Computed values

| formula | method | remark | thermochemical threshold E$_{th}$(0 K) [eV] |
|---|---|---|---|
| process e⁻ + NbCl$_5$(AsH$_3$) → NbCl$_5$⁻ + AsH$_3$ (DEA, gas phase) | PBE0-D3(BJ)//ωB97X-D3(BJ) | not checked against measurements | -2.68 |
| WCl$_3$ + O⁻ channel of DEA to gaseous WOCl$_3$ | B2GP-PLYP-D3(BJ)//ωB97X-D3(BJ) | not checked against measurements | 5.90 |
| the gas-phase dissociative ionization e⁻ + Ta(NtBu)(NMe2)3 → Ta(NtBu)(NMe2)2 + NMe2⁺ + 2 e⁻ | ωB97M-V//ωB97X-D3(BJ) | not checked against measurements; a ground state's spin is unsure; the ion is taken intact, though it has a lower isomer | 12.81 |
| ion-pair production in the gas phase (e + GeH(NH$_2$)$_3$ → GeH(NH$_2$)$_2$⁺ + NH$_2$⁻ + e) | PBE0-D3(BJ)//ωB97X-D3(BJ) | not checked against measurements | 9.33 |
| reaction SiO(OH)$_2$(g) + e⁻ → SiO(OH)(g) + OH⁺(g) + 2e⁻ | B2GP-PLYP-D3(BJ)//ωB97X-D3(BJ) | not checked against measurements | 18.28 |
| gas-phase dissociative electron attachment e⁻ + Sn(iPr)(NMe2) → Sn(NMe2)⁻ + iPr | ωB97M-V//ωB97X-D3(BJ) | not checked against measurements | 1.44 |
| Ga–Cl bond cleavage on electron attachment to gas-phase GaCl giving Cl⁻ and neutral Ga | CCSD(T)//ωB97X-D3(BJ) | not checked against measurements | 1.19 |
| gas-phase dissociative electron attachment e⁻ + PdCpF → PdF + Cp⁻ | r2SCAN-D4//ωB97X-D3(BJ) | not checked against measurements; a ground state's spin is unsure | 0.93 |
| the gas-phase dissociative electron attachment e⁻ + SnF2Cl → SnF2 + Cl⁻ | CCSD(T)//ωB97X-D3(BJ) | not checked against measurements | -2.03 |
| gas-phase dissociative ionization e⁻ + GaMe(SH) → Ga(SH) + CH3⁺ + 2 e⁻ | PBE0-D3(BJ)//ωB97X-D3(BJ) | not checked against measurements | 11.19 |
| H⁻ formation from gaseous AlH$_2$ by electron-induced ion-pair dissociation, leaving AlH⁺ | ωB97M-V//ωB97X-D3(BJ) | not checked against measurements | 9.36 |
| reaction PF$_5$(g) + e⁻ → PF$_4$⁻(g) + F(g) | ωB97M-V//ωB97X-D3(BJ) | not checked against measurements | 2.44 |
| gas-phase ion-pair formation e⁻ + GeMe2(vinyl) → GeMe2⁺ + C2H3⁻ + e⁻ | B2GP-PLYP-D3(BJ)//ωB97X-D3(BJ) | not checked against measurements | 9.71 |
| process e⁻ + Ca(OH)$_2$ → Ca(OH)⁻ + OH (DEA, gas phase) | B2GP-PLYP-D3(BJ)//ωB97X-D3(BJ) | not checked against measurements | 3.80 |
| the gas-phase dissociative electron attachment e⁻ + VO(NH2) → VO⁻ + NH2 | PBE0-D3(BJ)//ωB97X-D3(BJ) | not checked against measurements | 2.23 |
| gas-phase dissociative electron attachment e⁻ + MoO2(OMe) → MoO2 + OCH3⁻ | CCSD(T)//ωB97X-D3(BJ) | not checked against measurements; some of this molecule's thresholds have a large triples correction | 3.01 |
| the gas-phase dissociative ionization e⁻ + BMeF2 → BMeF⁺ + F + 2 e⁻ | r2SCAN-D4//ωB97X-D3(BJ) | not checked against measurements | 14.27 |
| gas-phase dissociative ionization e⁻ + imidazole → C3H3N2⁺ (SMILES C1=CN=C[N]1) + H + 2 e⁻ | B2GP-PLYP-D3(BJ)//ωB97X-D3(BJ) | this method's mean absolute error is over its lab check's limit | 13.65 |
| gas-phase dissociative ionization e⁻ + ZnEt(SMe) → Zn(SMe)⁺ + C2H5 + 2 e⁻ | ωB97M-V//ωB97X-D3(BJ) | not checked against measurements | 10.60 |
| gas-phase dissociative ionization e⁻ + SnH2(vinyl) → SnH(vinyl) + H⁺ + 2 e⁻ | B2GP-PLYP-D3(BJ)//ωB97X-D3(BJ) | not checked against measurements | 15.38 |
| the gas-phase dissociative ionization e⁻ + HfCpBr3 → HfBr3⁺ + Cp + 2 e⁻ | ωB97M-V//ωB97X-D3(BJ) | not checked against measurements | 12.20 |
| gas-phase dissociative electron attachment e⁻ + Cu(OMe)2 → Cu(OMe) + OCH3⁻ | PBE0-D3(BJ)//ωB97X-D3(BJ) | not checked against measurements; the double hybrid and the other functionals disagree | 1.23 |
| ion-pair production in the gas phase (e + Sn(NH$_2$)$_2$ → Sn(NH$_2$)⁺ + NH$_2$⁻ + e) | r2SCAN-D4//ωB97X-D3(BJ) | not checked against measurements | 9.25 |
| the gas-phase ion-pair formation e⁻ + AlMe2(NCO) → AlMe2⁺ + NCO⁻ + e⁻ | ωB97M-V//ωB97X-D3(BJ) | not checked against measurements | 8.04 |